First-principles data

Q: What does PBEsol, on the structure from r2SCAN+rVV10 give for CrO(PO4) (P4/n)?
A: The electronic part of the relative permittivity from the PBEsol functional is 5.27.

Task: estimate the PBEsol, on the structure from HSEsol result for Na2CuAs (Cmcm).
Answer: electronic part of the relative permittivity from the PBEsol functional 11.16